selenium at the Σ5 (210)[001] symmetric tilt grain boundary in fcc copper, most compressed Cu substitutional site, solute coverage 1/0.86 nm⁻²
functional: r²SCAN
remark: this method missed its lab check
segregation energy from a substitutional site in bulk Cu (negative if bound): -0.02 eV